DFT results

When CdZnTe2 [P3m1] (+1% biaxial strain in the (0001) plane, other dimensions held) is calculated with DFT (PBE) (remark: without LO-TO splitting), the highest-frequency Γ mode without LO–TO splitting is 161 cm⁻¹.
We ran PET-OMAD-S (machine-learned potential) on Sc3GaGe [Pm-3m] and found that its mean atomic volume is 24.3 Å3/atom.
We ran DFT (PBEsol) on orthorhombic Sc3Al2N5 [Immm] and found that its length of lattice vector a is 3.034 angstrom, its lattice parameter b is 4.389 angstrom, its c is 15.16 angstrom, its volumetric mass density is 4.258 g/cc, its mean NN distance is 2.106 angstrom and its minimum first-shell distance around Sc is 2.177 angstrom.
We ran SevenNet-l3i5 (machine-learned potential) on cubic Cs2FBr [Fm-3m] and found that its E_f is -2.10 eV atom⁻¹.
When Co4ZrC4 [P42/nmc] is calculated with DFT (PBE), the length of lattice vector a is 4.761 angstrom and the c is 7.049 angstrom.
We ran DFT (PBEsol) on orthorhombic HfZrTi2Si8 [C222] and found that its E_f is -0.62 eV atom⁻¹.
When monoclinic HfSSe [P2/m] (-1.5% equibiaxial strain in (100)) is calculated with DFT-LDA, the mean atomic volume is 21.4 Å3/atom.
When an isolated sheet of antimony trisulfide is calculated with PET-OMAD-S (machine-learned potential), the softest optical mode frequency at q = 0 (negative if unstable) is 51.41 cm⁻¹.
We ran DFT-LDA on monoclinic ZrSn2GeSi2N8 [Pm] and found that its mean atomic volume is 13.6 Å3/atom.
When trigonal MgCd5O6 [P31m] is calculated with HSE06@PBE, the theoretical E_g^dir is 1.498 eV.
When B1 lutetium nitride is calculated with DFT (PBE), the volumetric mass density is 11.70 g/cc, the mean NN distance is 2.376 angstrom, the length of lattice vector a is 4.752 angstrom and the average N-site bond length (6 nearest neighbors) is 2.376 angstrom. Measurements on it find a density of 11.52 g/cm³ (X-ray density) and a = 4.753 Å (NaCl type).
When monoclinic hafnium titanate [P21] is calculated with GLLB-SC, the theoretical E_g^dir is 4.615 eV.